First-principles data

Calculations on YSc2In2N5 (R-3m) (+2% uniaxial strain along [1-100]) with GGA-PBEsol yield an orientationally averaged effective hole mass (harmonic average) of 0.598 m_0, a strain energy per atom of 4.408 meV/atom and a uniaxial normal stress (compression negative) of 5.712 GPa.
With GGA-PBEsol, we obtain for Ga5InN6 (Cm, monoclinic) an orientationally averaged effective hole mass (harmonic average) of 0.396 m_0.
Calculations on Sn3CdO4 (C2/m) with DFT-LDA (remark: doubtful: it relaxed to a cell whose proportions differ from the given one's by over 8%) yield an orientationally averaged effective hole mass (harmonic average) of 0.636 m_0.
Calculations on Sr3Bi2O8 (R-3m) with GGA-PBE (remark: doubtful) yield an orientationally averaged effective hole mass (harmonic average) of 1.036 m_0.